At the PET-OMat-S (machine-learned potential) level, tetragonal ordered CdS0.5Se0.5 (space group P-4m2) (+4.5% biaxial strain in the (001) plane) shows a lowest q = 0 optical phonon frequency ν_opt (minus sign if imaginary) of 51.59 cm-1. At the Stillinger-Weber (force field) level, a sheet of WS2 (+0.8% uniaxial strain in its plane, at right angles to a shortest lattice vector) shows a lowest q = 0 optical phonon frequency ν_opt (minus sign if imaginary) of 276.4 cm-1. According to PBEsol, tetragonal Al2NiRu (space group P4/mmm) (+1% biaxial strain in the (001) plane) has a lowest q = 0 optical phonon frequency ν_opt (minus sign if imaginary) of 161.3 cm-1. At the PET-OMat-S (machine-learned potential) level, orthorhombic Ag2Al5IrRu (space group Pmm2) shows a lowest q = 0 optical phonon frequency ν_opt (minus sign if imaginary) of -148.9 cm-1.